Calculated properties

Mg2TiGeO6 [R3], -2.4% biaxial strain in the (10-10) plane, other dimensions held; PBE; average nearest-neighbor distance 1.890 Å; shortest Mg–neighbor distance in the first coordination shell 2.002 Å; maximum distance from Mg to its first-shell neighbors 2.165 Å
tetragonal Fe2Pt3Pd3 [P4mm], on the lattice of Fe2Pt3Ni3; PBEsol; average nearest-neighbor distance 2.579 Å; mean bond length between the Pd site and its 12 nearest neighbours 2.603 Å
InSb [F-43m], on the lattice of GaSb; PBEsol; average nearest-neighbor distance 2.647 Å; mean bond length between the In site and its 4 nearest neighbours 2.647 Å
trigonal ordered Ge0.25Si0.75 [P3m1], +1.6% uniaxial strain along [0001], other dimensions held; PBE; average nearest-neighbor distance 2.402 Å; shortest Si–neighbor distance in the first coordination shell 2.392 Å; maximum distance from Si to its first-shell neighbors 2.470 Å
TiMo2C3 [P-6m2], +4.5% biaxial strain in the (0001) plane, other dimensions held; PBE; average nearest-neighbor distance 2.232 Å; shortest Mo–neighbor distance in the first coordination shell 2.202 Å; maximum distance from Mo to its first-shell neighbors 2.284 Å
rhombohedral ordered Mg0.25Cd0.25Zn0.5O [R3m], +1.5% biaxial strain in the (0001) plane, other dimensions held; PBE; average nearest-neighbor distance 2.029 Å; shortest Mg–neighbor distance in the first coordination shell 1.981 Å; maximum distance from Mg to its first-shell neighbors 2.046 Å
monoclinic Zr4GeAs7 [Pm], on the lattice of Zr4GeSb7; r2SCAN; average nearest-neighbor distance 2.874 Å; average first-shell bond length around the As site 3.049 Å
monoclinic Li4CuCoO4 [P2/m], +1% biaxial strain in the (001) plane, other dimensions held; PBE; average nearest-neighbor distance 1.957 Å; shortest Co–neighbor distance in the first coordination shell 1.906 Å; maximum distance from Co to its first-shell neighbors 1.906 Å
hexagonal Zn2InScO5 [P63/mmc], on the lattice of Zn2InGaO5; PBEsol; average nearest-neighbor distance 1.960 Å; mean bond length between the Sc site and its 5 nearest neighbours 1.979 Å
rhombohedral SrPbCl4 [R-3m], +4.5% uniaxial strain along [11-20], other dimensions held; PBE; average nearest-neighbor distance 3.059 Å; shortest Cl–neighbor distance in the first coordination shell 3.057 Å; maximum distance from Cl to its first-shell neighbors 3.138 Å
tetragonal PbTi2SnO6 [P4mm], +1.5% biaxial strain in the (110) plane, other dimensions held; r2SCAN; average nearest-neighbor distance 1.972 Å; shortest Ti–neighbor distance in the first coordination shell 1.726 Å; maximum distance from Ti to its first-shell neighbors 1.726 Å
orthorhombic GeSe [Pnma], on the lattice of GeS; rev-vdW-DF2 (remark: doubtful); average nearest-neighbor distance 2.533 Å
trigonal InGa3N3Sb [P3m1], -2.4% biaxial strain in the (0001) plane, other dimensions held; rVV10; average nearest-neighbor distance 2.089 Å; shortest In–neighbor distance in the first coordination shell 2.259 Å; maximum distance from In to its first-shell neighbors 2.259 Å
TiIrO4 [Cmmm], +3.6% shear strain between [010] and [100]; PBE; average nearest-neighbor distance 1.989 Å; shortest O–neighbor distance in the first coordination shell 1.987 Å; maximum distance from O to its first-shell neighbors 2.000 Å
Ga6P3As2Sb [P1], on the lattice of In6P3As2Sb; r2SCAN; average nearest-neighbor distance 2.582 Å; mean bond length between the Ga site and its 4 nearest neighbours 2.634 Å
rhombohedral TiNbCN [R3m], on the lattice of CrNbCN; PBE; average nearest-neighbor distance 2.139 Å; mean bond length between the Ti site and its 6 nearest neighbours 2.136 Å
rhombohedral Sb2Te3 [R-3m], +3% biaxial strain in the (0001) plane, other dimensions held; PBE+D3(BJ); average nearest-neighbor distance 3.075 Å; shortest Sb–neighbor distance in the first coordination shell 3.044 Å; maximum distance from Sb to its first-shell neighbors 3.196 Å
monoclinic ordered W0.25Mo0.75S0.25Te1.75 [Pm], +6.75% shear strain between [010] and [001]; r²SCAN+D3(BJ); average nearest-neighbor distance 2.673 Å; shortest W–neighbor distance in the first coordination shell 2.575 Å; maximum distance from W to its first-shell neighbors 2.957 Å
hexagonal ordered MoSe0.5Te1.5 [P-6m2], -3% biaxial strain in the (0001) plane, other dimensions held; rev-vdW-DF2; average nearest-neighbor distance 2.652 Å; shortest Mo–neighbor distance in the first coordination shell 2.544 Å; maximum distance from Mo to its first-shell neighbors 2.712 Å
Ca2Br3I [P-6m2], on the lattice of Cd2Br3I; LDA; average nearest-neighbor distance 2.669 Å; mean bond length between the Ca site and its 5 nearest neighbours 2.700 Å
TiMo2S4Se2, free-standing 2D crystal, on the lattice of TiSn2S4Se2; PBE; average nearest-neighbor distance 2.450 Å; thickness d from the bottommost to the topmost atom 3.300 Å; mean bond length between the Mo site and its 6 nearest neighbours 2.556 Å
Ti3VC2N2 [Cm], -3.6% biaxial strain in the (001) plane, other dimensions held; PBEsol; average nearest-neighbor distance 2.024 Å; shortest V–neighbor distance in the first coordination shell 1.998 Å; maximum distance from V to its first-shell neighbors 2.123 Å
WMoTe2S2, sheet, +4.8% biaxial strain in its plane; PBE; average nearest-neighbor distance 2.569 Å; thickness d from the bottommost to the topmost atom 3.366 Å; shortest S–neighbor distance in the first coordination shell 2.393 Å; maximum distance from S to its first-shell neighbors 2.437 Å
NbWCN [Pmm2], +0.75% shear strain between [001] and [010]; PBE; average nearest-neighbor distance 2.197 Å; shortest Nb–neighbor distance in the first coordination shell 2.244 Å; maximum distance from Nb to its first-shell neighbors 2.260 Å